Relaxed structures from a DFT study of an adlayer of atomic F on Al/Cu-terminated η2-CuAl(001) (axes b < c < a)

They can include metastable forms and reference structures, such as a clean host or a free molecule. Learned potentials proposed many of the starting structures, and made any amorphous part.

A slab (Al60Cu55F5), relaxed in rev-vdW-DF2 with the first 80 atoms held:
120
Lattice="11.861 0 0 -5.7262 10.3872 0 0 0 27.5" pbc="T T F"
Al 3.222 1.439 6
Cu 5.719 1.651 6.026
Al -0.295 3.516 6
Cu 2.202 3.728 6.026
Al 8.048 5.594 6
Cu -1.315 5.806 6.026
Al 4.531 7.671 6
Cu 7.028 7.883 6.026
Al 1.013 9.749 6
Cu 3.511 9.961 6.026
Al 8.217 1.863 6.053
Al 4.699 3.94 6.053
Al 1.182 6.018 6.053
Al -2.335 8.095 6.053
Al 6.008 10.173 6.053
Cu 1.074 1.818 7.314
Cu 9.417 3.895 7.314
Cu 5.9 5.973 7.314
Cu 2.382 8.05 7.314
Cu -1.135 10.128 7.314
Cu 10.333 1.429 7.399
Cu 6.815 3.507 7.399
Cu 3.298 5.584 7.399
Cu -0.219 7.662 7.399
Cu -3.737 9.739 7.399
Al 5.745 1.694 8.638
Al 2.228 3.772 8.638
Al -1.29 5.849 8.638
Al 7.054 7.926 8.638
Al 3.536 10.004 8.638
Al 2.954 0.985 8.86
Al -0.563 3.063 8.86
Al 7.78 5.14 8.86
Al 4.263 7.217 8.86
Al 0.745 9.295 8.86
Al 0.163 0.276 9.083
Al 8.507 2.353 9.083
Al 4.989 4.431 9.083
Al 1.472 6.508 9.083
Al -2.046 8.586 9.083
Cu 7.436 0.541 10.321
Cu 3.919 2.618 10.321
Cu 0.401 4.696 10.321
Cu -3.116 6.773 10.321
Cu 5.227 8.851 10.321
Cu 4.834 0.152 10.406
Cu 1.317 2.229 10.406
Cu -2.201 4.307 10.406
Cu 6.143 6.384 10.406
Cu 2.625 8.462 10.406
Al 9.552 0.107 11.668
Cu 0.189 0.319 11.694
Al 2.686 0.531 11.72
Al 6.035 2.185 11.668
Cu 8.532 2.397 11.694
Al -0.832 2.608 11.72
Al 2.517 4.262 11.668
Cu 5.015 4.474 11.694
Al 7.512 4.686 11.72
Al -1 6.34 11.668
Cu 1.497 6.551 11.694
Al 3.995 6.763 11.72
Al -4.518 8.417 11.668
Cu -2.02 8.629 11.694
Al 0.477 8.841 11.72
Cu 7.404 0.486 12.982
Cu 3.886 2.564 12.982
Cu 0.369 4.641 12.982
Cu -3.148 6.718 12.982
Cu 5.195 8.796 12.982
Cu 4.802 0.097 13.067
Cu 1.284 2.175 13.067
Cu -2.233 4.252 13.067
Cu 6.111 6.33 13.067
Cu 2.593 8.407 13.067
Al 0.214 0.362 14.305
Al 8.557 2.44 14.305
Al 5.04 4.517 14.305
Al 1.523 6.595 14.305
Al -1.995 8.672 14.305
Al 3.585 10.08 14.519
Al 5.763 1.738 14.583
Al 2.239 3.798 14.594
Al -1.285 5.861 14.61
Al 7.071 7.949 14.593
Al 2.976 1.007 14.691
Al -0.555 3.072 14.68
Al 7.785 5.158 14.689
Al 4.26 7.276 14.72
Al 0.788 9.324 14.714
Cu 3.24 5.449 16.025
Cu -0.298 7.54 16.012
Cu -3.824 9.613 16.021
Cu 7.657 0.96 16.116
Cu 10.218 1.315 16.05
Cu 4.174 3.05 16.14
Cu 6.782 3.347 16.054
Cu 0.657 5.13 16.136
Cu -2.857 7.202 16.149
Cu 5.497 9.274 16.16
Al 0.565 1.033 17.125
Cu 3.016 1.167 17.149
Cu -0.508 3.26 17.119
Al 5.462 5.13 17.147
Cu 7.947 5.253 17.144
Al -1.633 9.317 17.147
Al 1.877 7.184 17.153
Cu 4.379 7.358 17.2
Cu 0.827 9.451 17.201
Al 3.317 9.64 17.303
Al 5.548 1.422 17.586
Al 8.868 2.928 17.558
Al 2.053 3.511 17.587
Al -1.446 5.571 17.625
Al 6.926 7.608 17.586
F 8.762 2.27 19.097
F 2.37 4.119 19.116
F -1.023 6.258 19.097
F 7.221 8.223 19.118
F 5.727 1.98 19.151

A slab (Al60Cu55F5), relaxed in rev-vdW-DF2 with the first 80 atoms held:
120
Lattice="11.861 0 0 -5.7262 10.3872 0 0 0 27.5" pbc="T T F"
Al 3.222 1.439 6
Cu 5.719 1.651 6.026
Al -0.295 3.516 6
Cu 2.202 3.728 6.026
Al 8.048 5.594 6
Cu -1.315 5.806 6.026
Al 4.531 7.671 6
Cu 7.028 7.883 6.026
Al 1.013 9.749 6
Cu 3.511 9.961 6.026
Al 8.217 1.863 6.053
Al 4.699 3.94 6.053
Al 1.182 6.018 6.053
Al -2.335 8.095 6.053
Al 6.008 10.173 6.053
Cu 1.074 1.818 7.314
Cu 9.417 3.895 7.314
Cu 5.9 5.973 7.314
Cu 2.382 8.05 7.314
Cu -1.135 10.128 7.314
Cu 10.333 1.429 7.399
Cu 6.815 3.507 7.399
Cu 3.298 5.584 7.399
Cu -0.219 7.662 7.399
Cu -3.737 9.739 7.399
Al 5.745 1.694 8.638
Al 2.228 3.772 8.638
Al -1.29 5.849 8.638
Al 7.054 7.926 8.638
Al 3.536 10.004 8.638
Al 2.954 0.985 8.86
Al -0.563 3.063 8.86
Al 7.78 5.14 8.86
Al 4.263 7.217 8.86
Al 0.745 9.295 8.86
Al 0.163 0.276 9.083
Al 8.507 2.353 9.083
Al 4.989 4.431 9.083
Al 1.472 6.508 9.083
Al -2.046 8.586 9.083
Cu 7.436 0.541 10.321
Cu 3.919 2.618 10.321
Cu 0.401 4.696 10.321
Cu -3.116 6.773 10.321
Cu 5.227 8.851 10.321
Cu 4.834 0.152 10.406
Cu 1.317 2.229 10.406
Cu -2.201 4.307 10.406
Cu 6.143 6.384 10.406
Cu 2.625 8.462 10.406
Al 9.552 0.107 11.668
Cu 0.189 0.319 11.694
Al 2.686 0.531 11.72
Al 6.035 2.185 11.668
Cu 8.532 2.397 11.694
Al -0.832 2.608 11.72
Al 2.517 4.262 11.668
Cu 5.015 4.474 11.694
Al 7.512 4.686 11.72
Al -1 6.34 11.668
Cu 1.497 6.551 11.694
Al 3.995 6.763 11.72
Al -4.518 8.417 11.668
Cu -2.02 8.629 11.694
Al 0.477 8.841 11.72
Cu 7.404 0.486 12.982
Cu 3.886 2.564 12.982
Cu 0.369 4.641 12.982
Cu -3.148 6.718 12.982
Cu 5.195 8.796 12.982
Cu 4.802 0.097 13.067
Cu 1.284 2.175 13.067
Cu -2.233 4.252 13.067
Cu 6.111 6.33 13.067
Cu 2.593 8.407 13.067
Al 0.214 0.362 14.305
Al 8.557 2.44 14.305
Al 5.04 4.517 14.305
Al 1.523 6.595 14.305
Al -1.995 8.672 14.305
Al 5.787 1.766 14.507
Al 2.27 3.843 14.508
Al -1.248 5.92 14.508
Al 7.096 7.998 14.508
Al 3.578 10.075 14.507
Al 2.964 1.001 14.71
Al -0.554 3.079 14.71
Al 7.79 5.156 14.71
Al 4.272 7.233 14.71
Al 0.755 9.311 14.71
Cu 7.661 0.921 16.072
Cu 10.239 1.271 16.071
Cu 4.143 2.999 16.072
Cu 6.722 3.348 16.071
Cu 0.626 5.076 16.072
Cu 3.204 5.426 16.071
Cu -2.892 7.153 16.072
Cu -0.313 7.503 16.071
Cu 5.452 9.231 16.072
Cu -3.83 9.581 16.071
Cu 3.011 1.082 17.177
Cu -0.506 3.159 17.177
Cu 7.837 5.236 17.177
Cu 4.32 7.314 17.177
Cu 0.802 9.391 17.177
Al 5.477 1.241 17.255
Al 1.96 3.318 17.255
Al -1.558 5.396 17.255
Al 6.786 7.473 17.255
Al 3.269 9.551 17.255
Al 0.456 0.771 17.531
Al 8.8 2.849 17.531
Al 5.282 4.927 17.531
Al 1.764 7.004 17.531
Al -1.753 9.081 17.531
F 0.141 0.24 19.093
F 8.486 2.317 19.092
F 4.968 4.394 19.093
F 1.451 6.472 19.093
F -2.067 8.55 19.093

A slab (Al60Cu55F5), relaxed in rev-vdW-DF2 with the first 80 atoms held:
120
Lattice="11.861 0 0 -5.7262 10.3872 0 0 0 27.5" pbc="T T F"
Al 3.222 1.439 6
Cu 5.719 1.651 6.026
Al -0.295 3.516 6
Cu 2.202 3.728 6.026
Al 8.048 5.594 6
Cu -1.315 5.806 6.026
Al 4.531 7.671 6
Cu 7.028 7.883 6.026
Al 1.013 9.749 6
Cu 3.511 9.961 6.026
Al 8.217 1.863 6.053
Al 4.699 3.94 6.053
Al 1.182 6.018 6.053
Al -2.335 8.095 6.053
Al 6.008 10.173 6.053
Cu 1.074 1.818 7.314
Cu 9.417 3.895 7.314
Cu 5.9 5.973 7.314
Cu 2.382 8.05 7.314
Cu -1.135 10.128 7.314
Cu 10.333 1.429 7.399
Cu 6.815 3.507 7.399
Cu 3.298 5.584 7.399
Cu -0.219 7.662 7.399
Cu -3.737 9.739 7.399
Al 5.745 1.694 8.638
Al 2.228 3.772 8.638
Al -1.29 5.849 8.638
Al 7.054 7.926 8.638
Al 3.536 10.004 8.638
Al 2.954 0.985 8.86
Al -0.563 3.063 8.86
Al 7.78 5.14 8.86
Al 4.263 7.217 8.86
Al 0.745 9.295 8.86
Al 0.163 0.276 9.083
Al 8.507 2.353 9.083
Al 4.989 4.431 9.083
Al 1.472 6.508 9.083
Al -2.046 8.586 9.083
Cu 7.436 0.541 10.321
Cu 3.919 2.618 10.321
Cu 0.401 4.696 10.321
Cu -3.116 6.773 10.321
Cu 5.227 8.851 10.321
Cu 4.834 0.152 10.406
Cu 1.317 2.229 10.406
Cu -2.201 4.307 10.406
Cu 6.143 6.384 10.406
Cu 2.625 8.462 10.406
Al 9.552 0.107 11.668
Cu 0.189 0.319 11.694
Al 2.686 0.531 11.72
Al 6.035 2.185 11.668
Cu 8.532 2.397 11.694
Al -0.832 2.608 11.72
Al 2.517 4.262 11.668
Cu 5.015 4.474 11.694
Al 7.512 4.686 11.72
Al -1 6.34 11.668
Cu 1.497 6.551 11.694
Al 3.995 6.763 11.72
Al -4.518 8.417 11.668
Cu -2.02 8.629 11.694
Al 0.477 8.841 11.72
Cu 7.404 0.486 12.982
Cu 3.886 2.564 12.982
Cu 0.369 4.641 12.982
Cu -3.148 6.718 12.982
Cu 5.195 8.796 12.982
Cu 4.802 0.097 13.067
Cu 1.284 2.175 13.067
Cu -2.233 4.252 13.067
Cu 6.111 6.33 13.067
Cu 2.593 8.407 13.067
Al 0.214 0.362 14.305
Al 8.557 2.44 14.305
Al 5.04 4.517 14.305
Al 1.523 6.595 14.305
Al -1.995 8.672 14.305
Al 5.755 1.705 14.611
Al 2.243 3.812 14.602
Al -1.223 5.864 14.566
Al 7.041 7.963 14.567
Al 3.566 10.028 14.604
Al 2.979 1.034 14.677
Al -0.549 3.082 14.7
Al 7.79 5.15 14.678
Al 4.299 7.256 14.736
Al 0.761 9.316 14.723
Cu -3.804 9.635 15.909
Cu 10.251 1.296 16.046
Cu 6.74 3.38 16.017
Cu -2.876 7.109 15.956
Cu 4.169 3.047 16.144
Cu 3.228 5.477 16.053
Cu -0.358 7.544 16.067
Cu 7.66 0.948 16.17
Cu 0.677 5.148 16.185
Cu 5.523 9.31 16.241
Al 0.657 1.032 17.094
Cu 3.146 1.071 17.135
Al 8.936 3.086 17.14
Al 1.897 7.321 17.11
Cu -0.445 3.231 17.164
Al 5.419 5.153 17.154
Cu 7.862 5.313 17.16
Cu 4.414 7.411 17.231
Cu 0.618 9.507 17.206
Al 7.093 7.715 17.523
Al -1.943 9.044 17.493
Al 2.097 3.471 17.598
Al -1.457 5.558 17.56
Al 3.313 9.743 17.602
Al 5.593 1.494 17.651
F -3.368 8.424 18.623
F 2.45 4.002 19.148
F -1.239 6.248 19.08
F 5.955 2.135 19.159
F 3.618 10.286 19.16

A slab (Al60Cu55F8), relaxed in rev-vdW-DF2 with the first 80 atoms held:
123
Lattice="11.861 0 0 -5.7262 10.3872 0 0 0 27.5" pbc="T T F"
Al 3.222 1.439 6
Cu 5.719 1.651 6.026
Al -0.295 3.516 6
Cu 2.202 3.728 6.026
Al 8.048 5.594 6
Cu -1.315 5.806 6.026
Al 4.531 7.671 6
Cu 7.028 7.883 6.026
Al 1.013 9.749 6
Cu 3.511 9.961 6.026
Al 8.217 1.863 6.053
Al 4.699 3.94 6.053
Al 1.182 6.018 6.053
Al -2.335 8.095 6.053
Al 6.008 10.173 6.053
Cu 1.074 1.818 7.314
Cu 9.417 3.895 7.314
Cu 5.9 5.973 7.314
Cu 2.382 8.05 7.314
Cu -1.135 10.128 7.314
Cu 10.333 1.429 7.399
Cu 6.815 3.507 7.399
Cu 3.298 5.584 7.399
Cu -0.219 7.662 7.399
Cu -3.737 9.739 7.399
Al 5.745 1.694 8.638
Al 2.228 3.772 8.638
Al -1.29 5.849 8.638
Al 7.054 7.926 8.638
Al 3.536 10.004 8.638
Al 2.954 0.985 8.86
Al -0.563 3.063 8.86
Al 7.78 5.14 8.86
Al 4.263 7.217 8.86
Al 0.745 9.295 8.86
Al 0.163 0.276 9.083
Al 8.507 2.353 9.083
Al 4.989 4.431 9.083
Al 1.472 6.508 9.083
Al -2.046 8.586 9.083
Cu 7.436 0.541 10.321
Cu 3.919 2.618 10.321
Cu 0.401 4.696 10.321
Cu -3.116 6.773 10.321
Cu 5.227 8.851 10.321
Cu 4.834 0.152 10.406
Cu 1.317 2.229 10.406
Cu -2.201 4.307 10.406
Cu 6.143 6.384 10.406
Cu 2.625 8.462 10.406
Al 9.552 0.107 11.668
Cu 0.189 0.319 11.694
Al 2.686 0.531 11.72
Al 6.035 2.185 11.668
Cu 8.532 2.397 11.694
Al -0.832 2.608 11.72
Al 2.517 4.262 11.668
Cu 5.015 4.474 11.694
Al 7.512 4.686 11.72
Al -1 6.34 11.668
Cu 1.497 6.551 11.694
Al 3.995 6.763 11.72
Al -4.518 8.417 11.668
Cu -2.02 8.629 11.694
Al 0.477 8.841 11.72
Cu 7.404 0.486 12.982
Cu 3.886 2.564 12.982
Cu 0.369 4.641 12.982
Cu -3.148 6.718 12.982
Cu 5.195 8.796 12.982
Cu 4.802 0.097 13.067
Cu 1.284 2.175 13.067
Cu -2.233 4.252 13.067
Cu 6.111 6.33 13.067
Cu 2.593 8.407 13.067
Al 0.214 0.362 14.305
Al 8.557 2.44 14.305
Al 5.04 4.517 14.305
Al 1.523 6.595 14.305
Al -1.995 8.672 14.305
Al 7.1 7.995 14.496
Al 3.594 10.082 14.486
Al 2.228 3.8 14.588
Al -1.261 5.871 14.569
Al 2.962 0.97 14.703
Al 5.703 1.643 14.667
Al -0.565 3.069 14.698
Al 7.776 5.168 14.657
Al 4.277 7.234 14.71
Al 0.791 9.323 14.706
Cu 7.671 0.927 16.048
Cu 6.74 3.365 15.957
Cu -0.279 7.539 16.004
Cu 10.261 1.248 16.081
Cu 4.135 3.008 16.071
Cu 0.633 5.086 16.136
Cu 3.191 5.438 16.074
Cu -2.879 7.139 16.051
Cu 5.442 9.212 16.057
Cu -3.847 9.559 16.074
Cu 2.845 1.188 17.101
Cu 7.856 5.239 17.097
Cu -0.427 3.117 17.172
Cu 4.31 7.318 17.201
Al 6.803 7.477 17.241
Cu 0.755 9.433 17.177
Al 3.257 9.566 17.24
Al 8.907 2.929 17.35
Al 5.308 4.997 17.381
Al -1.519 5.346 17.427
Al 1.788 7.055 17.532
Al 0.447 0.736 17.592
Al 2.03 3.48 17.619
Al -1.545 8.202 17.972
Al 6.2 2.358 18.094
F 5.537 0.908 18.64
F 7.864 2.442 18.847
F -1.445 6.561 18.811
F 5.466 3.824 18.868
F -0.014 0.185 19.115
F 1.393 6.813 19.144
F -2.16 9.237 19.119
F 2.515 3.955 19.151

A slab (Al60Cu55F8), relaxed in rev-vdW-DF2 with the first 80 atoms held:
123
Lattice="11.861 0 0 -5.7262 10.3872 0 0 0 27.5" pbc="T T F"
Al 3.222 1.439 6
Cu 5.719 1.651 6.026
Al -0.295 3.516 6
Cu 2.202 3.728 6.026
Al 8.048 5.594 6
Cu -1.315 5.806 6.026
Al 4.531 7.671 6
Cu 7.028 7.883 6.026
Al 1.013 9.749 6
Cu 3.511 9.961 6.026
Al 8.217 1.863 6.053
Al 4.699 3.94 6.053
Al 1.182 6.018 6.053
Al -2.335 8.095 6.053
Al 6.008 10.173 6.053
Cu 1.074 1.818 7.314
Cu 9.417 3.895 7.314
Cu 5.9 5.973 7.314
Cu 2.382 8.05 7.314
Cu -1.135 10.128 7.314
Cu 10.333 1.429 7.399
Cu 6.815 3.507 7.399
Cu 3.298 5.584 7.399
Cu -0.219 7.662 7.399
Cu -3.737 9.739 7.399
Al 5.745 1.694 8.638
Al 2.228 3.772 8.638
Al -1.29 5.849 8.638
Al 7.054 7.926 8.638
Al 3.536 10.004 8.638
Al 2.954 0.985 8.86
Al -0.563 3.063 8.86
Al 7.78 5.14 8.86
Al 4.263 7.217 8.86
Al 0.745 9.295 8.86
Al 0.163 0.276 9.083
Al 8.507 2.353 9.083
Al 4.989 4.431 9.083
Al 1.472 6.508 9.083
Al -2.046 8.586 9.083
Cu 7.436 0.541 10.321
Cu 3.919 2.618 10.321
Cu 0.401 4.696 10.321
Cu -3.116 6.773 10.321
Cu 5.227 8.851 10.321
Cu 4.834 0.152 10.406
Cu 1.317 2.229 10.406
Cu -2.201 4.307 10.406
Cu 6.143 6.384 10.406
Cu 2.625 8.462 10.406
Al 9.552 0.107 11.668
Cu 0.189 0.319 11.694
Al 2.686 0.531 11.72
Al 6.035 2.185 11.668
Cu 8.532 2.397 11.694
Al -0.832 2.608 11.72
Al 2.517 4.262 11.668
Cu 5.015 4.474 11.694
Al 7.512 4.686 11.72
Al -1 6.34 11.668
Cu 1.497 6.551 11.694
Al 3.995 6.763 11.72
Al -4.518 8.417 11.668
Cu -2.02 8.629 11.694
Al 0.477 8.841 11.72
Cu 7.404 0.486 12.982
Cu 3.886 2.564 12.982
Cu 0.369 4.641 12.982
Cu -3.148 6.718 12.982
Cu 5.195 8.796 12.982
Cu 4.802 0.097 13.067
Cu 1.284 2.175 13.067
Cu -2.233 4.252 13.067
Cu 6.111 6.33 13.067
Cu 2.593 8.407 13.067
Al 0.214 0.362 14.305
Al 8.557 2.44 14.305
Al 5.04 4.517 14.305
Al 1.523 6.595 14.305
Al -1.995 8.672 14.305
Al 2.24 3.837 14.563
Al 7.776 5.132 14.624
Al -1.262 5.842 14.566
Al 7.013 7.969 14.577
Al 3.574 10.037 14.587
Al 2.959 1.011 14.735
Al 5.707 1.619 14.706
Al -0.549 3.09 14.721
Al 4.261 7.221 14.686
Al 0.77 9.321 14.671
Cu -2.948 7.111 15.896
Cu -0.256 7.508 15.927
Cu 6.723 3.375 15.975
Cu 7.678 0.928 16.082
Cu 10.228 1.322 16.068
Cu 4.129 3.003 16.073
Cu 3.191 5.441 16.083
Cu -3.773 9.534 16.072
Cu 0.631 5.112 16.159
Cu 5.467 9.287 16.165
Al 0.637 1.009 17.131
Cu 7.854 5.28 17.055
Cu 4.289 7.379 17.142
Cu 0.711 9.462 17.105
Cu 3.216 0.939 17.196
Cu -0.532 3.263 17.222
Al 8.855 2.989 17.396
Al 5.335 5.099 17.365
Al 2.067 3.416 17.539
Al -1.537 5.688 17.5
Al 1.788 7.131 17.529
Al 6.825 7.566 17.53
Al -1.736 8.749 17.52
Al 3.282 9.679 17.569
Al 6.128 2.458 18.171
F -1.642 7.194 18.62
F 5.294 1.187 18.885
F 7.801 2.538 18.883
F 5.437 3.989 18.867
F -4.48 8.148 19.013
F 2.472 3.7 19.138
F 1.295 6.686 19.071
F 3.615 10.32 19.086

A slab (Al60Cu55F8), relaxed in rev-vdW-DF2 with the first 80 atoms held:
123
Lattice="11.861 0 0 -5.7262 10.3872 0 0 0 27.5" pbc="T T F"
Al 3.222 1.439 6
Cu 5.719 1.651 6.026
Al -0.295 3.516 6
Cu 2.202 3.728 6.026
Al 8.048 5.594 6
Cu -1.315 5.806 6.026
Al 4.531 7.671 6
Cu 7.028 7.883 6.026
Al 1.013 9.749 6
Cu 3.511 9.961 6.026
Al 8.217 1.863 6.053
Al 4.699 3.94 6.053
Al 1.182 6.018 6.053
Al -2.335 8.095 6.053
Al 6.008 10.173 6.053
Cu 1.074 1.818 7.314
Cu 9.417 3.895 7.314
Cu 5.9 5.973 7.314
Cu 2.382 8.05 7.314
Cu -1.135 10.128 7.314
Cu 10.333 1.429 7.399
Cu 6.815 3.507 7.399
Cu 3.298 5.584 7.399
Cu -0.219 7.662 7.399
Cu -3.737 9.739 7.399
Al 5.745 1.694 8.638
Al 2.228 3.772 8.638
Al -1.29 5.849 8.638
Al 7.054 7.926 8.638
Al 3.536 10.004 8.638
Al 2.954 0.985 8.86
Al -0.563 3.063 8.86
Al 7.78 5.14 8.86
Al 4.263 7.217 8.86
Al 0.745 9.295 8.86
Al 0.163 0.276 9.083
Al 8.507 2.353 9.083
Al 4.989 4.431 9.083
Al 1.472 6.508 9.083
Al -2.046 8.586 9.083
Cu 7.436 0.541 10.321
Cu 3.919 2.618 10.321
Cu 0.401 4.696 10.321
Cu -3.116 6.773 10.321
Cu 5.227 8.851 10.321
Cu 4.834 0.152 10.406
Cu 1.317 2.229 10.406
Cu -2.201 4.307 10.406
Cu 6.143 6.384 10.406
Cu 2.625 8.462 10.406
Al 9.552 0.107 11.668
Cu 0.189 0.319 11.694
Al 2.686 0.531 11.72
Al 6.035 2.185 11.668
Cu 8.532 2.397 11.694
Al -0.832 2.608 11.72
Al 2.517 4.262 11.668
Cu 5.015 4.474 11.694
Al 7.512 4.686 11.72
Al -1 6.34 11.668
Cu 1.497 6.551 11.694
Al 3.995 6.763 11.72
Al -4.518 8.417 11.668
Cu -2.02 8.629 11.694
Al 0.477 8.841 11.72
Cu 7.404 0.486 12.982
Cu 3.886 2.564 12.982
Cu 0.369 4.641 12.982
Cu -3.148 6.718 12.982
Cu 5.195 8.796 12.982
Cu 4.802 0.097 13.067
Cu 1.284 2.175 13.067
Cu -2.233 4.252 13.067
Cu 6.111 6.33 13.067
Cu 2.593 8.407 13.067
Al 0.214 0.362 14.305
Al 8.557 2.44 14.305
Al 5.04 4.517 14.305
Al 1.523 6.595 14.305
Al -1.995 8.672 14.305
Al 3.599 10.092 14.508
Al 2.233 3.831 14.569
Al 7.769 5.13 14.617
Al -1.255 5.838 14.563
Al 7.023 7.973 14.562
Al 2.948 1.002 14.728
Al 5.694 1.616 14.703
Al -0.556 3.077 14.715
Al 4.249 7.245 14.704
Al 0.801 9.319 14.694
Cu -2.948 7.1 15.881
Cu -0.264 7.515 15.935
Cu 6.723 3.364 15.97
Cu 7.659 0.945 16.087
Cu 10.249 1.289 16.102
Cu 4.118 2.992 16.066
Cu 3.2 5.437 16.073
Cu 5.465 9.253 16.129
Cu -3.813 9.547 16.078
Cu 0.636 5.109 16.156
Cu 7.87 5.253 17.041
Cu 0.648 9.477 17.135
Cu 3.179 0.934 17.185
Cu -0.514 3.245 17.194
Cu 4.316 7.339 17.179
Al 3.204 9.557 17.236
Al 8.884 2.982 17.376
Al 5.339 5.067 17.374
Al 0.529 0.865 17.538
Al 2.034 3.337 17.526
Al -1.531 5.668 17.487
Al 1.77 7.076 17.519
Al 6.851 7.539 17.51
Al -1.797 8.725 17.537
Al 6.168 2.431 18.165
F -1.63 7.156 18.619
F 5.371 1.142 18.886
F 7.847 2.504 18.879
F 5.468 3.951 18.87
F -4.361 8.022 18.988
F 0.113 0.431 19.103
F 2.497 3.788 19.073
F 1.342 6.763 19.109

A slab (Al60Cu55F8), relaxed in rev-vdW-DF2 with the first 80 atoms held:
123
Lattice="11.861 0 0 -5.7262 10.3872 0 0 0 27.5" pbc="T T F"
Al 3.222 1.439 6
Cu 5.719 1.651 6.026
Al -0.295 3.516 6
Cu 2.202 3.728 6.026
Al 8.048 5.594 6
Cu -1.315 5.806 6.026
Al 4.531 7.671 6
Cu 7.028 7.883 6.026
Al 1.013 9.749 6
Cu 3.511 9.961 6.026
Al 8.217 1.863 6.053
Al 4.699 3.94 6.053
Al 1.182 6.018 6.053
Al -2.335 8.095 6.053
Al 6.008 10.173 6.053
Cu 1.074 1.818 7.314
Cu 9.417 3.895 7.314
Cu 5.9 5.973 7.314
Cu 2.382 8.05 7.314
Cu -1.135 10.128 7.314
Cu 10.333 1.429 7.399
Cu 6.815 3.507 7.399
Cu 3.298 5.584 7.399
Cu -0.219 7.662 7.399
Cu -3.737 9.739 7.399
Al 5.745 1.694 8.638
Al 2.228 3.772 8.638
Al -1.29 5.849 8.638
Al 7.054 7.926 8.638
Al 3.536 10.004 8.638
Al 2.954 0.985 8.86
Al -0.563 3.063 8.86
Al 7.78 5.14 8.86
Al 4.263 7.217 8.86
Al 0.745 9.295 8.86
Al 0.163 0.276 9.083
Al 8.507 2.353 9.083
Al 4.989 4.431 9.083
Al 1.472 6.508 9.083
Al -2.046 8.586 9.083
Cu 7.436 0.541 10.321
Cu 3.919 2.618 10.321
Cu 0.401 4.696 10.321
Cu -3.116 6.773 10.321
Cu 5.227 8.851 10.321
Cu 4.834 0.152 10.406
Cu 1.317 2.229 10.406
Cu -2.201 4.307 10.406
Cu 6.143 6.384 10.406
Cu 2.625 8.462 10.406
Al 9.552 0.107 11.668
Cu 0.189 0.319 11.694
Al 2.686 0.531 11.72
Al 6.035 2.185 11.668
Cu 8.532 2.397 11.694
Al -0.832 2.608 11.72
Al 2.517 4.262 11.668
Cu 5.015 4.474 11.694
Al 7.512 4.686 11.72
Al -1 6.34 11.668
Cu 1.497 6.551 11.694
Al 3.995 6.763 11.72
Al -4.518 8.417 11.668
Cu -2.02 8.629 11.694
Al 0.477 8.841 11.72
Cu 7.404 0.486 12.982
Cu 3.886 2.564 12.982
Cu 0.369 4.641 12.982
Cu -3.148 6.718 12.982
Cu 5.195 8.796 12.982
Cu 4.802 0.097 13.067
Cu 1.284 2.175 13.067
Cu -2.233 4.252 13.067
Cu 6.111 6.33 13.067
Cu 2.593 8.407 13.067
Al 0.214 0.362 14.305
Al 8.557 2.44 14.305
Al 5.04 4.517 14.305
Al 1.523 6.595 14.305
Al -1.995 8.672 14.305
Al 2.951 0.996 14.639
Al 5.752 1.688 14.602
Al 2.225 3.79 14.597
Al -1.243 5.894 14.562
Al 3.547 10.042 14.578
Al -0.556 3.088 14.695
Al 7.805 5.166 14.706
Al 4.274 7.234 14.692
Al 7.011 7.864 14.71
Al 0.752 9.298 14.677
Cu 10.281 1.277 16.033
Cu 6.72 3.366 16.017
Cu 3.164 5.464 16.038
Cu -3.804 9.597 15.984
Cu 7.684 0.959 16.126
Cu 4.152 3.022 16.061
Cu 0.639 5.099 16.144
Cu -2.859 7.166 16.075
Cu -0.292 7.512 16.07
Cu 5.454 9.267 16.086
Cu 3.077 1.114 17.055
Cu 4.274 7.395 17.126
Cu 0.832 9.437 17.125
Al 8.932 3.049 17.167
Cu -0.442 3.173 17.17
Al 5.328 5.102 17.181
Cu 7.837 5.288 17.152
Al 0.554 0.906 17.379
Al -1.635 9.204 17.385
Al 5.55 1.377 17.576
Al 2.071 3.423 17.582
Al -1.469 5.536 17.554
Al 1.787 7.105 17.572
Al 3.341 9.71 17.579
Al -4.34 8.657 18.198
F 6.764 7.354 18.923
F -2.663 8.774 18.882
F -5.068 10.177 18.877
F 5.946 2.04 19.064
F 2.614 3.853 19.103
F -1.438 6.044 19.145
F 3.728 10.383 19.068
F 1.545 6.717 19.172
